Within RPBE//r²SCAN+rVV10, the etch step *RuO3 + *F → RuO3F(g) (the Ru is an adatom, and takes F from the terrace) on Ru(0001) with its terrace covered by 1.0 F per nm² (1.01 nm² cell) (remark: not checked against measurements; a structure isn't fully relaxed) is found to have a reaction energy (to the adsorbed product in its lowest form found) of 0.46 eV.